{"formula": "KAgSeCl6", "sg": "P312", "xc": "r²SCAN+rVV10", "asymmetry parameter of the electric field gradient at Se": 0.00}